amorphous SiO2 surface bearing 4.1 OH groups per nm², reaction O-H* + Ru(tmm)(CO)3 → O-Ru(CO)3(tmm·H)* (Ru(tmm)(CO)3 = tricarbonyl(trimethylenemethane)ruthenium) at a full inhibitor layer of butylphosphonic acid (bound by BuPO3H2 + OH* → PC4H10O3* + H2O; 3.4 per nm²), 1.45 nm² surface unit cell / rev-vdW-DF2//r²SCAN+rVV10 (remark: not checked against measurements; a structure isn't fully relaxed; from a constrained structure, not a true saddle; one patch of a glass that a learned potential made; the slab has a lower form) / TS energy relative to separated reactants 3.20 eV / activation barrier from the adsorbed state 3.85 eV / increase in TS energy caused by the inhibitor, relative to the uninhibited surface, each at its best site 2.96 eV